Relaxed structures from a DFT study of Ni substituting for Al at the metastable form of the coincidence interface of RuAl(110) with O-terminated α-quartz SiO2(0001)

They can include metastable forms and reference structures, such as a clean host or a free molecule. Learned potentials proposed many of the starting structures, and made any amorphous part.

A periodic cell (Al65NiO72Ru66Si30, net moment 5.6 μB), relaxed in r2SCAN with the first 38 atoms held:
234
Lattice="0 8.4365 0 -14.9137 0 0 -0.3775 -0.368 24.6038" pbc="T T T"
Si -12.149 1.539 21.187
Si -7.109 1.477 21.15
Si -4.589 5.694 21.161
Si -9.642 5.775 21.164
Si -2.191 1.655 21.312
Si -14.53 5.957 21.252
O -5.841 2.028 22.003
O -3.254 6.054 22.018
O -13.243 0.809 22.143
O -10.845 1.827 22.109
O -10.687 4.999 22.146
O -5.65 5.104 22.238
O -13.221 6.101 22.187
O -8.434 6.204 22.179
O -8.008 0.705 22.294
O -0.905 1.721 22.322
O -3.345 1.263 22.426
O -0.666 5.483 22.448
Al -5.066 1.272 23.49
Al -14.29 1.354 23.508
Al -2.251 5.518 23.451
Ru -9.938 3.483 23.61
Ru -6.444 3.463 23.625
Al -11.145 5.762 23.739
Ru -9.379 7.643 23.668
Ru -12.75 7.711 23.694
Ru -3.587 7.673 23.72
Al -10.987 1.09 23.755
Al -8.199 1.656 23.828
Ru -0.695 3.489 23.822
Al -8.128 5.328 23.751
Al -14.022 5.457 23.793
Ru -6.732 7.784 23.785
Al -2.129 1.328 23.922
Ru -3.637 3.45 23.909
Al -5.231 5.747 23.873
Ru -0.716 7.587 23.914
Ru -12.616 3.34 23.998
Ru -6.238 1.715 1.11
Ru -12.249 1.822 1.057
Ru -3.239 5.908 1.116
Ru -9.244 5.959 1.142
Ru -9.259 1.728 1.188
Ru -0.248 1.702 1.208
Ru -3.338 1.762 1.19
Al -7.762 3.844 1.171
Ru -12.218 5.907 1.17
Ru -6.299 5.968 1.185
Ru -0.343 6.009 1.152
Al -10.742 8.051 1.159
Al -4.752 8.054 1.207
Al -1.739 3.819 1.305
Al -13.836 3.89 1.344
Al -10.623 3.869 1.323
Al -4.848 3.868 1.26
Al -13.655 8.061 1.264
Al -7.782 8.067 1.265
Al -1.856 8.105 1.285
Al -13.691 1.734 3.328
Al -10.769 1.747 3.303
Al -7.731 1.716 3.291
Al -4.809 1.746 3.315
Al -1.798 1.728 3.304
Ru -3.287 3.838 3.327
Ru -12.233 3.852 3.341
Ru -6.298 3.857 3.314
Al -10.722 5.946 3.301
Al -4.747 5.947 3.268
Al -13.736 5.959 3.311
Al -7.797 5.976 3.299
Al -1.799 5.959 3.31
Ru -12.216 8.058 3.306
Ru -9.277 8.076 3.311
Ru -6.254 8.056 3.316
Ru -3.296 8.068 3.323
Ru -0.293 8.064 3.333
Ru -9.216 3.83 3.352
Ru -0.313 3.84 3.392
Ru -12.239 1.725 5.449
Ru -6.262 1.748 5.444
Ru -3.294 1.735 5.421
Ru -0.3 1.736 5.421
Ru -9.256 1.751 5.422
Al -10.774 3.839 5.449
Al -4.765 3.847 5.403
Ru -9.263 5.936 5.438
Ru -0.318 5.948 5.431
Ru -12.232 5.952 5.422
Ru -6.263 5.951 5.374
Ru -3.27 5.959 5.413
Al -13.727 8.055 5.449
Al -10.762 8.061 5.428
Al -7.775 8.067 5.4
Al -4.754 8.068 5.415
Al -1.789 8.066 5.44
Al -13.697 3.843 5.477
Al -7.748 3.845 5.463
Al -1.817 3.841 5.472
Al -4.765 5.967 7.425
Al -13.754 1.727 7.538
Al -10.762 1.734 7.521
Al -7.749 1.727 7.512
Al -1.805 1.743 7.477
Al -13.755 5.949 7.48
Al -10.762 5.945 7.537
Al -7.707 5.97 7.461
Ru -9.296 8.048 7.512
Ru -6.221 8.081 7.476
Ru -3.262 8.065 7.546
Al -4.748 1.736 7.593
Ru -12.223 3.85 7.639
Ru -9.231 3.845 7.597
Ru -6.241 3.835 7.573
Ru -3.326 3.845 7.553
Ru -0.3 3.838 7.553
Al -1.801 5.95 7.594
Ru -12.26 8.042 7.584
Ru -0.325 8.052 7.578
Al -7.754 8.065 9.348
Al -1.812 3.961 9.517
Ru -7.725 3.953 9.627
Ru -6.126 6.003 9.644
Al -13.765 8.133 9.637
Al -4.718 8.161 9.598
Ru -12.247 1.747 9.738
Ru -9.288 1.702 9.658
Ru -0.468 1.742 9.744
Al -13.82 3.742 9.681
Al -10.591 3.841 9.737
Al -4.805 3.766 9.714
Ru -3.45 5.943 9.688
Ru -9.18 5.989 9.686
Al -1.818 7.939 9.678
Al -10.877 8.044 9.659
Ru -6.302 1.716 9.782
Ru -3.138 1.746 9.775
Ru -12.391 5.912 9.756
Ru -0.209 5.934 9.811
Ru -10.754 5.883 11.539
Ru -6.852 8.234 11.537
Ru -9.167 8.021 11.561
Al -7.861 2.447 11.677
Ru -12.166 3.672 11.661
Al -1.929 5.696 11.705
Ni -13.729 1.269 11.772
Al -4.656 1.604 11.79
Ru -10.771 1.755 11.762
Al -1.158 2.679 11.91
Al -7.028 5.637 11.905
Al -13.484 6.395 12.22
O -2.168 4.048 12.663
O -4.971 0.138 12.766
O -7.352 4.127 12.764
O -14.41 7.878 12.828
O -4.453 2.793 13.032
O -13.52 4.711 12.98
O -10.318 0.272 13.079
O -8.982 2.411 13.107
O -1.826 6.688 13.115
O -14.835 2.461 13.193
O -11.955 6.687 13.176
O -6.669 6.713 13.285
Si -3.37 3.672 13.779
Si -0.791 7.667 13.831
Si -13.987 3.566 14.044
Si -8.341 3.606 13.976
Si -5.8 7.895 13.988
Si -11.185 7.773 14.078
O -1.627 0.538 14.345
O -4.082 4.959 14.43
O -9.402 4.692 14.513
O -6.804 0.543 14.655
O -12.241 0.271 14.855
O -12.763 2.849 14.861
O -2.612 2.878 14.961
O -14.886 4.376 15.11
O -10.156 7.106 15.138
O -7.441 3.072 15.204
O -15.07 7.031 15.187
O -4.849 7.331 15.159
Si -2.011 1.523 15.576
Si -9.549 5.745 15.748
Si -4.378 5.891 15.715
Si -12.211 1.606 15.756
Si -6.997 1.64 15.817
Si -14.589 5.719 15.959
O -10.696 1.86 16.282
O -13.017 5.846 16.311
O -0.68 1.882 16.413
O -8.088 5.961 16.392
O -3.006 6.092 16.539
O -3.098 0.936 16.63
O -5.599 1.849 16.587
O -5.538 5.282 16.681
O -8.17 1.145 16.805
O -10.556 5.186 16.89
O -13.138 1.319 17.048
O -0.499 5.575 17.33
Si -9.63 1.42 17.432
Si -4.425 1.234 17.504
Si -12.01 5.497 17.527
Si -6.955 5.484 17.451
Si -14.631 1.47 17.63
Si -2.048 5.65 17.75
O -4.891 -0.155 18.172
O -10.053 0.04 18.161
O -7.391 4.107 18.191
O -15.165 0.09 18.28
O -12.545 4.195 18.32
O -2.475 4.188 18.256
O -9.548 2.623 18.509
O -6.854 6.633 18.584
O -11.964 6.738 18.561
O -4.167 2.281 18.714
O -14.61 2.606 18.783
O -2.122 6.734 18.948
Si -8.486 3.572 19.27
Si -5.91 7.724 19.295
Si -11.019 7.832 19.284
Si -3.419 3.534 19.374
Si -13.563 3.644 19.448
Si -1.126 7.886 19.473
O -6.785 0.486 19.92
O -11.903 0.584 19.912
O -4.435 4.64 19.942
O -9.24 4.834 19.921
O -14.418 4.844 20.106
O -2.064 0.559 20.163
O -7.821 2.755 20.482
O -10.212 7.132 20.49
O -5.094 7.077 20.514
O -12.738 2.938 20.635
O -2.508 3.07 20.636
O -15.032 7.33 20.601

A periodic cell (Al65NiO72Ru66Si30, net moment 5.1 μB), relaxed in r2SCAN with the first 38 atoms held:
234
Lattice="0 8.4365 0 -14.9137 0 0 -0.3775 -0.368 24.6038" pbc="T T T"
Si -12.149 1.539 21.187
Si -7.109 1.477 21.15
Si -4.589 5.694 21.161
Si -9.642 5.775 21.164
Si -2.191 1.655 21.312
Si -14.53 5.957 21.252
O -5.841 2.028 22.003
O -3.254 6.054 22.018
O -13.243 0.809 22.143
O -10.845 1.827 22.109
O -10.687 4.999 22.146
O -5.65 5.104 22.238
O -13.221 6.101 22.187
O -8.434 6.204 22.179
O -8.008 0.705 22.294
O -0.905 1.721 22.322
O -3.345 1.263 22.426
O -0.666 5.483 22.448
Al -5.066 1.272 23.49
Al -14.29 1.354 23.508
Al -2.251 5.518 23.451
Ru -9.938 3.483 23.61
Ru -6.444 3.463 23.625
Al -11.145 5.762 23.739
Ru -9.379 7.643 23.668
Ru -12.75 7.711 23.694
Ru -3.587 7.673 23.72
Al -10.987 1.09 23.755
Al -8.199 1.656 23.828
Ru -0.695 3.489 23.822
Al -8.128 5.328 23.751
Al -14.022 5.457 23.793
Ru -6.732 7.784 23.785
Al -2.129 1.328 23.922
Ru -3.637 3.45 23.909
Al -5.231 5.747 23.873
Ru -0.716 7.587 23.914
Ru -12.616 3.34 23.998
Ru -6.24 1.712 1.111
Ru -12.249 1.817 1.059
Ru -3.241 5.904 1.117
Ru -9.245 5.955 1.143
Ru -9.258 1.724 1.188
Ru -0.249 1.699 1.209
Ru -3.337 1.756 1.192
Al -7.761 3.841 1.171
Ru -12.218 5.903 1.17
Ru -6.299 5.964 1.184
Ru -0.343 6.004 1.151
Al -10.742 8.048 1.159
Al -4.752 8.051 1.207
Al -1.742 3.814 1.304
Al -13.835 3.884 1.343
Al -10.624 3.864 1.324
Al -4.847 3.863 1.259
Al -13.656 8.057 1.263
Al -7.781 8.063 1.264
Al -1.857 8.1 1.285
Al -13.693 1.724 3.332
Al -10.768 1.738 3.304
Al -7.735 1.708 3.294
Al -4.808 1.737 3.317
Al -1.798 1.719 3.307
Ru -12.235 3.841 3.342
Ru -6.297 3.847 3.316
Ru -3.287 3.828 3.328
Al -10.725 5.937 3.301
Al -4.75 5.939 3.269
Al -13.735 5.951 3.31
Al -7.793 5.968 3.299
Al -1.801 5.95 3.307
Ru -12.216 8.049 3.304
Ru -6.256 8.049 3.316
Ru -9.276 8.067 3.309
Ru -3.299 8.056 3.322
Ru -0.295 8.054 3.331
Ru -9.217 3.822 3.353
Ru -0.314 3.83 3.391
Ru -9.261 1.741 5.431
Ru -6.265 1.736 5.443
Ru -3.294 1.724 5.422
Ru -0.301 1.725 5.426
Al -10.777 3.827 5.45
Al -4.763 3.833 5.411
Ru -12.235 5.939 5.421
Ru -9.261 5.924 5.434
Ru -6.26 5.937 5.378
Ru -3.271 5.941 5.415
Ru -0.324 5.93 5.426
Al -13.727 8.042 5.438
Al -10.758 8.049 5.42
Al -7.776 8.056 5.4
Al -4.756 8.054 5.413
Al -1.796 8.052 5.428
Ru -12.237 1.714 5.453
Al -13.701 3.828 5.483
Al -7.749 3.832 5.462
Al -1.818 3.824 5.479
Al -4.763 5.948 7.441
Al -13.739 1.712 7.548
Al -7.748 1.711 7.519
Al -1.811 1.723 7.485
Al -13.763 5.932 7.474
Al -10.755 5.927 7.528
Al -7.711 5.957 7.458
Ru -9.298 8.041 7.512
Ru -3.265 8.048 7.54
Ru -0.333 8.037 7.545
Ru -6.224 8.062 7.473
Al -10.779 1.723 7.55
Al -4.755 1.721 7.58
Ru -12.228 3.837 7.643
Ru -9.231 3.823 7.596
Ru -6.247 3.822 7.573
Ru -3.32 3.831 7.569
Ru -0.305 3.82 7.566
Al -1.802 5.925 7.607
Ru -12.249 8.025 7.563
Al -7.752 8.053 9.349
Ru -7.737 3.949 9.629
Al -1.801 3.915 9.581
Al -13.761 8.075 9.553
Al -4.727 8.134 9.591
Ru -9.288 1.682 9.665
Ru -0.44 1.654 9.706
Al -13.815 3.718 9.687
Al -10.592 3.813 9.728
Al -4.817 3.757 9.702
Ru -12.363 5.888 9.725
Ru -3.433 5.932 9.691
Ru -9.189 5.981 9.678
Ru -6.14 5.988 9.663
Al -1.813 7.923 9.679
Al -10.879 8.035 9.653
Ru -12.28 1.704 9.831
Ru -6.3 1.698 9.782
Ru -3.16 1.72 9.753
Ru -0.196 5.922 9.82
Ru -10.757 5.897 11.525
Ru -6.843 8.194 11.541
Ru -9.162 8.028 11.559
Al -7.82 2.446 11.67
Ni -1.693 2.549 11.665
Ru -12.128 3.72 11.68
Al -1.879 5.666 11.741
Al -4.619 1.608 11.799
Ru -10.734 1.793 11.783
Al -14.162 1.264 11.873
Al -6.742 5.566 11.968
Al -13.53 6.386 12.145
O -2.266 4.166 12.692
O -4.958 0.138 12.761
O -7.275 4.104 12.785
O -14.447 8.059 12.768
O -13.495 4.739 12.977
O -10.289 0.286 13.086
O -8.953 2.435 13.09
O -4.467 2.784 13.063
O -12.027 6.785 13.102
O -1.819 6.792 13.057
O -14.614 2.365 13.192
O -6.618 6.704 13.321
Si -3.398 3.71 13.792
Si -0.809 7.743 13.82
Si -13.924 3.561 14.027
Si -8.311 3.62 13.973
Si -11.221 7.808 14.048
Si -5.776 7.922 14.002
O -1.625 0.579 14.4
O -4.174 4.969 14.449
O -9.372 4.722 14.478
O -6.798 0.568 14.644
O -12.254 0.344 14.811
O -12.676 2.949 14.912
O -2.636 2.934 14.994
O -14.88 4.353 15.065
O -14.996 7.016 15.073
O -10.234 7.089 15.116
O -7.461 3.08 15.231
O -4.837 7.376 15.189
Si -2.021 1.588 15.606
Si -9.574 5.752 15.726
Si -4.413 5.914 15.731
Si -6.995 1.647 15.826
Si -12.189 1.65 15.759
Si -14.585 5.706 15.898
O -10.67 1.842 16.291
O -13.024 5.84 16.294
O -0.687 1.935 16.442
O -8.128 5.998 16.397
O -3.033 6.088 16.542
O -5.597 1.86 16.593
O -3.093 0.966 16.655
O -5.579 5.323 16.695
O -8.152 1.128 16.82
O -10.57 5.163 16.862
O -13.137 1.34 17.032
O -0.519 5.6 17.256
Si -9.613 1.404 17.446
Si -4.429 1.245 17.517
Si -12.018 5.491 17.51
Si -6.997 5.512 17.456
Si -14.624 1.485 17.633
Si -2.05 5.653 17.733
O -4.898 -0.149 18.175
O -10.04 0.026 18.172
O -7.416 4.124 18.184
O -15.156 0.097 18.27
O -12.549 4.195 18.316
O -2.458 4.191 18.26
O -9.543 2.606 18.523
O -11.959 6.735 18.542
O -6.886 6.651 18.597
O -4.175 2.291 18.728
O -14.598 2.599 18.806
O -2.104 6.735 18.934
Si -8.49 3.572 19.274
Si -5.918 7.728 19.297
Si -11.024 7.826 19.283
Si -3.41 3.541 19.375
Si -13.554 3.646 19.454
Si -1.116 7.891 19.464
O -6.787 0.492 19.919
O -11.906 0.582 19.909
O -4.427 4.648 19.938
O -9.25 4.831 19.921
O -14.414 4.848 20.103
O -2.057 0.561 20.16
O -7.812 2.764 20.485
O -10.225 7.128 20.495
O -5.101 7.075 20.513
O -12.724 2.946 20.641
O -2.504 3.073 20.64
O -15.027 7.331 20.597

A periodic cell (Al65NiO72Ru66Si30, net moment 7.2 μB), relaxed in r2SCAN with the first 38 atoms held:
234
Lattice="0 8.4365 0 -14.9137 0 0 -0.3775 -0.368 24.6038" pbc="T T T"
Si -12.149 1.539 21.187
Si -7.109 1.477 21.15
Si -4.589 5.694 21.161
Si -9.642 5.775 21.164
Si -2.191 1.655 21.312
Si -14.53 5.957 21.252
O -5.841 2.028 22.003
O -3.254 6.054 22.018
O -13.243 0.809 22.143
O -10.845 1.827 22.109
O -10.687 4.999 22.146
O -5.65 5.104 22.238
O -13.221 6.101 22.187
O -8.434 6.204 22.179
O -8.008 0.705 22.294
O -0.905 1.721 22.322
O -3.345 1.263 22.426
O -0.666 5.483 22.448
Al -5.066 1.272 23.49
Al -14.29 1.354 23.508
Al -2.251 5.518 23.451
Ru -9.938 3.483 23.61
Ru -6.444 3.463 23.625
Al -11.145 5.762 23.739
Ru -9.379 7.643 23.668
Ru -12.75 7.711 23.694
Ru -3.587 7.673 23.72
Al -10.987 1.09 23.755
Al -8.199 1.656 23.828
Ru -0.695 3.489 23.822
Al -8.128 5.328 23.751
Al -14.022 5.457 23.793
Ru -6.732 7.784 23.785
Al -2.129 1.328 23.922
Ru -3.637 3.45 23.909
Al -5.231 5.747 23.873
Ru -0.716 7.587 23.914
Ru -12.616 3.34 23.998
Ru -6.24 1.714 1.112
Ru -12.248 1.819 1.059
Ru -3.241 5.909 1.117
Ru -9.245 5.956 1.143
Ru -0.344 6.006 1.149
Ru -9.259 1.725 1.19
Ru -0.248 1.7 1.208
Ru -3.338 1.757 1.192
Al -7.762 3.842 1.173
Ru -12.217 5.904 1.17
Ru -6.298 5.964 1.185
Al -10.741 8.049 1.159
Al -4.756 8.053 1.208
Al -1.743 3.816 1.304
Al -13.836 3.886 1.343
Al -10.622 3.865 1.326
Al -4.845 3.865 1.259
Al -13.654 8.059 1.266
Al -7.78 8.064 1.265
Al -1.858 8.103 1.285
Al -13.691 1.726 3.331
Al -10.767 1.745 3.311
Al -7.734 1.711 3.299
Al -4.811 1.741 3.319
Al -1.8 1.723 3.308
Ru -12.235 3.846 3.343
Ru -3.289 3.831 3.329
Ru -6.297 3.852 3.315
Al -10.722 5.937 3.304
Al -4.747 5.943 3.268
Al -13.736 5.956 3.31
Al -7.795 5.971 3.299
Al -1.804 5.954 3.308
Ru -12.21 8.051 3.307
Ru -9.277 8.071 3.311
Ru -6.258 8.052 3.321
Ru -3.3 8.063 3.321
Ru -0.296 8.059 3.329
Ru -9.215 3.824 3.358
Ru -0.314 3.834 3.391
Ru -9.258 1.738 5.44
Ru -3.297 1.729 5.427
Ru -0.3 1.73 5.424
Al -10.777 3.83 5.45
Al -4.768 3.839 5.408
Ru -9.26 5.932 5.439
Ru -6.26 5.946 5.375
Ru -3.273 5.949 5.417
Ru -0.325 5.937 5.419
Ru -12.233 5.951 5.426
Al -13.732 8.05 5.433
Al -10.749 8.055 5.429
Al -7.783 8.06 5.411
Al -4.751 8.06 5.415
Al -1.797 8.061 5.431
Ru -12.241 1.713 5.458
Ru -6.265 1.74 5.452
Al -13.693 3.834 5.476
Al -7.747 3.836 5.462
Al -1.821 3.831 5.472
Al -7.702 5.964 7.448
Al -4.764 5.957 7.439
Al -10.779 1.734 7.543
Al -7.755 1.712 7.525
Al -1.807 1.735 7.485
Al -13.769 5.946 7.45
Al -10.753 5.923 7.527
Ru -6.218 8.071 7.472
Al -13.756 1.717 7.55
Al -4.746 1.728 7.603
Ru -9.229 3.829 7.597
Ru -6.248 3.825 7.584
Ru -3.327 3.837 7.557
Ru -0.296 3.829 7.552
Al -1.803 5.941 7.597
Ru -12.228 8.038 7.582
Ru -9.33 8.036 7.57
Ru -0.328 8.042 7.551
Ru -3.26 8.056 7.552
Ru -12.23 3.842 7.657
Al -7.706 8.051 9.357
Al -1.803 3.957 9.502
Al -13.757 8.083 9.546
Ru -7.745 3.947 9.625
Al -4.718 8.153 9.601
Ru -9.313 1.615 9.653
Al -13.814 3.701 9.686
Al -10.56 3.8 9.74
Al -4.804 3.762 9.708
Ru -12.376 5.893 9.677
Ru -3.429 5.94 9.713
Ru -9.173 6.008 9.656
Ru -6.13 5.985 9.664
Al -1.804 7.931 9.669
Ni -10.856 7.957 9.702
Ru -12.253 1.661 9.777
Ru -6.304 1.71 9.786
Ru -0.45 1.704 9.787
Ru -3.138 1.752 9.8
Ru -0.177 5.922 9.829
Ru -10.777 5.942 11.459
Ru -9.136 8.069 11.522
Al -7.874 2.398 11.637
Ru -12.132 3.727 11.639
Ru -6.834 8.178 11.572
Al -1.856 5.729 11.7
Al -4.669 1.634 11.793
Ru -10.824 1.774 11.792
Al -13.86 1.274 11.851
Al -1.285 2.701 11.854
Al -6.703 5.547 11.965
Al -13.522 6.38 12.104
O -2.153 4.093 12.697
O -4.955 0.178 12.796
O -7.294 4.107 12.767
O -14.378 8.114 12.781
O -4.452 2.837 13.031
O -13.51 4.752 12.971
O -10.283 0.262 13.062
O -8.989 2.437 13.064
O -14.781 2.464 13.093
O -12.014 6.765 13.075
O -1.73 6.762 13.084
O -6.577 6.687 13.319
Si -3.375 3.713 13.789
Si -0.741 7.765 13.815
Si -8.325 3.609 13.946
Si -13.971 3.596 14.007
Si -11.203 7.779 14.026
Si -5.771 7.921 14.013
O -1.595 0.597 14.372
O -4.088 5.012 14.419
O -9.385 4.695 14.485
O -6.821 0.53 14.665
O -12.239 0.299 14.811
O -12.788 2.859 14.857
O -2.631 2.918 14.982
O -14.91 4.388 15.054
O -14.952 7.065 15.098
O -10.217 7.07 15.099
O -7.457 3.063 15.193
O -4.821 7.381 15.197
Si -2.019 1.57 15.604
Si -12.215 1.613 15.742
Si -9.562 5.738 15.721
Si -4.387 5.921 15.724
Si -7.012 1.639 15.818
Si -14.574 5.73 15.903
O -10.707 1.869 16.278
O -13.007 5.808 16.282
O -0.692 1.932 16.44
O -8.109 5.984 16.377
O -3.017 6.092 16.549
O -3.103 0.953 16.634
O -5.611 1.849 16.586
O -5.561 5.299 16.66
O -8.183 1.147 16.808
O -10.553 5.168 16.872
O -13.151 1.31 17.023
O -0.505 5.619 17.262
Si -9.642 1.427 17.433
Si -6.977 5.5 17.436
Si -4.435 1.245 17.507
Si -12.005 5.486 17.512
Si -14.63 1.48 17.635
Si -2.037 5.655 17.742
O -4.888 -0.145 18.18
O -10.066 0.046 18.156
O -7.407 4.119 18.173
O -15.17 0.097 18.271
O -12.538 4.192 18.319
O -2.442 4.19 18.258
O -9.557 2.629 18.509
O -11.967 6.739 18.532
O -6.861 6.645 18.57
O -4.168 2.302 18.703
O -14.592 2.603 18.795
O -2.104 6.73 18.945
Si -8.488 3.575 19.265
Si -5.914 7.726 19.294
Si -11.03 7.83 19.276
Si -3.405 3.544 19.369
Si -13.55 3.649 19.454
Si -1.12 7.89 19.473
O -6.789 0.485 19.919
O -11.913 0.581 19.909
O -4.42 4.651 19.933
O -9.238 4.835 19.921
O -14.413 4.851 20.098
O -2.063 0.559 20.16
O -7.813 2.755 20.468
O -10.223 7.124 20.479
O -5.1 7.073 20.509
O -12.726 2.946 20.64
O -2.503 3.069 20.631
O -15.023 7.333 20.597

A periodic cell (Al65NiO72Ru66Si30, net moment 3.3 μB), relaxed in r2SCAN with the first 38 atoms held:
234
Lattice="0 8.4365 0 -14.9137 0 0 -0.3775 -0.368 24.6038" pbc="T T T"
Si -12.149 1.539 21.187
Si -7.109 1.477 21.15
Si -4.589 5.694 21.161
Si -9.642 5.775 21.164
Si -2.191 1.655 21.312
Si -14.53 5.957 21.252
O -5.841 2.028 22.003
O -3.254 6.054 22.018
O -13.243 0.809 22.143
O -10.845 1.827 22.109
O -10.687 4.999 22.146
O -5.65 5.104 22.238
O -13.221 6.101 22.187
O -8.434 6.204 22.179
O -8.008 0.705 22.294
O -0.905 1.721 22.322
O -3.345 1.263 22.426
O -0.666 5.483 22.448
Al -5.066 1.272 23.49
Al -14.29 1.354 23.508
Al -2.251 5.518 23.451
Ru -9.938 3.483 23.61
Ru -6.444 3.463 23.625
Al -11.145 5.762 23.739
Ru -9.379 7.643 23.668
Ru -12.75 7.711 23.694
Ru -3.587 7.673 23.72
Al -10.987 1.09 23.755
Al -8.199 1.656 23.828
Ru -0.695 3.489 23.822
Al -8.128 5.328 23.751
Al -14.022 5.457 23.793
Ru -6.732 7.784 23.785
Al -2.129 1.328 23.922
Ru -3.637 3.45 23.909
Al -5.231 5.747 23.873
Ru -0.716 7.587 23.914
Ru -12.616 3.34 23.998
Ru -6.237 1.715 1.113
Ru -12.245 1.821 1.059
Ru -3.238 5.907 1.117
Ru -9.241 5.957 1.145
Ru -9.255 1.727 1.191
Ru -0.246 1.702 1.209
Ru -3.337 1.762 1.192
Al -7.758 3.843 1.176
Ru -12.214 5.906 1.171
Ru -6.297 5.966 1.187
Ru -0.341 6.007 1.152
Al -10.738 8.05 1.159
Al -4.751 8.053 1.206
Al -1.737 3.818 1.304
Al -13.833 3.888 1.343
Al -10.619 3.867 1.324
Al -4.845 3.867 1.262
Al -13.653 8.06 1.26
Al -7.777 8.066 1.263
Al -1.855 8.104 1.285
Al -13.685 1.731 3.331
Al -10.76 1.743 3.312
Al -7.728 1.718 3.306
Al -4.806 1.744 3.322
Al -1.792 1.724 3.309
Ru -12.227 3.848 3.34
Ru -3.281 3.834 3.327
Ru -6.291 3.854 3.321
Al -10.715 5.944 3.306
Al -4.744 5.944 3.273
Al -13.73 5.957 3.311
Al -7.789 5.969 3.306
Al -1.796 5.958 3.311
Ru -12.211 8.055 3.299
Ru -9.266 8.074 3.31
Ru -6.251 8.054 3.317
Ru -3.297 8.066 3.32
Ru -0.287 8.062 3.327
Ru -9.215 3.827 3.358
Ru -0.308 3.837 3.391
Ru -9.251 1.737 5.449
Ru -3.287 1.732 5.425
Ru -0.288 1.731 5.428
Al -4.76 3.841 5.4
Ru -12.223 5.944 5.423
Ru -9.251 5.94 5.449
Ru -0.311 5.942 5.426
Ru -6.256 5.951 5.388
Ru -3.264 5.952 5.414
Al -13.715 8.05 5.437
Al -10.758 8.056 5.407
Al -7.762 8.064 5.404
Al -4.75 8.062 5.416
Al -1.787 8.064 5.421
Ru -12.23 1.723 5.455
Ru -6.255 1.736 5.461
Al -13.686 3.837 5.476
Al -10.762 3.833 5.45
Al -7.743 3.838 5.463
Al -1.807 3.834 5.473
Al -4.759 5.968 7.428
Al -7.734 1.715 7.542
Al -1.799 1.744 7.484
Al -13.747 5.946 7.479
Al -10.745 5.937 7.533
Al -7.69 5.974 7.483
Ru -9.283 8.048 7.518
Ru -0.327 8.048 7.545
Ru -6.225 8.078 7.517
Ru -3.253 8.062 7.54
Al -13.733 1.719 7.562
Al -10.767 1.733 7.551
Al -4.733 1.731 7.596
Ru -12.212 3.844 7.643
Ru -9.217 3.84 7.603
Ru -6.234 3.831 7.573
Ru -3.32 3.843 7.552
Ru -0.28 3.832 7.552
Al -1.792 5.943 7.59
Ru -12.23 8.037 7.561
Ni -7.767 8.048 9.373
Al -1.797 3.97 9.494
Al -13.758 8.082 9.541
Ru -7.698 3.966 9.631
Al -4.662 8.184 9.608
Ru -9.262 1.673 9.652
Al -13.789 3.739 9.691
Al -10.57 3.815 9.739
Al -4.796 3.774 9.715
Ru -12.336 5.893 9.724
Ru -9.144 6.013 9.697
Ru -6.1 6.045 9.655
Ru -3.444 5.951 9.687
Al -1.795 7.95 9.667
Al -10.863 8.04 9.671
Ru -12.256 1.699 9.803
Ru -6.277 1.714 9.783
Ru -0.427 1.719 9.771
Ru -3.12 1.775 9.815
Ru -0.195 5.932 9.82
Ru -6.729 8.207 11.43
Ru -10.72 5.868 11.536
Ru -9.114 8.006 11.528
Al -7.858 2.452 11.655
Ru -12.103 3.671 11.682
Al -1.899 5.728 11.692
Al -13.905 1.275 11.847
Al -4.628 1.645 11.804
Ru -10.728 1.737 11.794
Al -1.346 2.686 11.836
Al -7.272 5.706 11.876
Al -13.505 6.361 12.093
O -2.185 4.094 12.689
O -7.401 4.165 12.749
O -5.029 0.178 12.773
O -14.391 8.12 12.771
O -13.511 4.726 12.952
O -10.251 0.214 13.078
O -8.952 2.377 13.108
O -14.824 2.46 13.08
O -4.468 2.812 13.075
O -12.024 6.745 13.095
O -1.741 6.765 13.071
O -6.728 6.745 13.255
Si -3.389 3.713 13.8
Si -0.75 7.763 13.804
Si -13.999 3.584 13.991
Si -8.351 3.602 13.967
Si -11.205 7.76 14.036
Si -5.868 7.909 13.983
O -1.608 0.59 14.372
O -4.091 5.01 14.434
O -9.442 4.652 14.52
O -6.862 0.561 14.649
O -12.236 0.301 14.8
O -12.82 2.845 14.847
O -2.623 2.923 14.984
O -14.926 4.39 15.037
O -10.241 7.049 15.126
O -14.951 7.062 15.081
O -7.438 3.096 15.197
O -4.912 7.355 15.156
Si -2.03 1.567 15.602
Si -12.232 1.61 15.737
Si -9.589 5.716 15.744
Si -4.424 5.925 15.719
Si -7.025 1.658 15.815
Si -14.592 5.727 15.893
O -10.73 1.881 16.283
O -13.03 5.801 16.294
O -0.706 1.926 16.446
O -8.128 5.966 16.381
O -3.122 0.946 16.622
O -5.626 1.844 16.588
O -3.064 6.14 16.557
O -5.579 5.288 16.668
O -8.203 1.174 16.8
O -10.573 5.158 16.905
O -13.167 1.297 17.017
O -0.545 5.623 17.237
Si -9.663 1.431 17.432
Si -6.994 5.49 17.441
Si -4.448 1.238 17.503
Si -12.03 5.482 17.527
Si -14.643 1.469 17.637
Si -2.073 5.669 17.728
O -10.082 0.041 18.143
O -4.903 -0.154 18.171
O -7.422 4.107 18.175
O -2.478 4.198 18.233
O -15.184 0.085 18.268
O -12.56 4.185 18.325
O -9.577 2.62 18.524
O -11.987 6.737 18.546
O -6.877 6.638 18.573
O -4.173 2.29 18.704
O -14.602 2.586 18.804
O -2.115 6.723 18.952
Si -8.501 3.567 19.269
Si -5.924 7.72 19.291
Si -11.036 7.827 19.275
Si -3.413 3.539 19.362
Si -13.567 3.639 19.462
Si -1.128 7.882 19.475
O -6.791 0.482 19.92
O -11.912 0.583 19.908
O -4.426 4.642 19.94
O -9.243 4.831 19.923
O -14.427 4.843 20.103
O -2.067 0.551 20.167
O -7.819 2.753 20.472
O -10.221 7.123 20.474
O -5.103 7.069 20.504
O -12.734 2.944 20.647
O -2.497 3.064 20.616
O -15.023 7.331 20.594
